{"formula": "Y3Ag2PdSi2Ge", "sg": "Amm2", "xc": "MS-B86bl", "remark": "doubtful: it includes the strain energy of another functional's geometry", "formation energy referenced to the P-62m phases of Y3Ag3Si2Ge and Y3Pd3Si2Ge [meV atom⁻¹]": 2.527}